DFT results

At the r2SCAN+rVV10 level, Na3UGe2Se6 (C2/m) shows a field gradient Vzz (Ge) of -1.03 ×10²¹ V/m², a field gradient's asymmetry (Ge) of 0.03, a quadrupole coupling size (Ge) of 4.88 MHz and a highest NQR line (Ge) of 0.813 MHz.
According to r2SCAN+rVV10, GaSnO2Cl (P2_1/m, No. 11) has a field gradient Vzz (Ga) of -4.16 ×10²¹ V/m², a field gradient's asymmetry (Ga) of 0.86, a quadrupole coupling size (Ga) of 17.2 MHz, a highest NQR line (Ga) of 9.61 MHz, a field gradient Vzz (Sn) of -18.6 ×10²¹ V/m² and a field gradient's asymmetry (Sn) of 0.30.
According to r²SCAN, KAlP4O12 (C2/m) has a field gradient Vzz (K) of 0.94 ×10²¹ V/m², a field gradient's asymmetry (K) of 0.70, a quadrupole coupling size (K) of 1.36 MHz, a highest NQR line (K) of 0.737 MHz, a field gradient Vzz (Al) of -1.00 ×10²¹ V/m² and a field gradient's asymmetry (Al) of 0.55.
According to r²SCAN, YMnAu4 (P4/mmm, No. 123) has a field gradient Vzz (Y) of -1.19 ×10²¹ V/m², a field gradient's asymmetry (Y) of 0.00, a field gradient Vzz (Mn) of -1.07 ×10²¹ V/m², a field gradient's asymmetry (Mn) of 0.00, a quadrupole coupling size (Mn) of 8.51 MHz and a highest NQR line (Mn) of 2.55 MHz.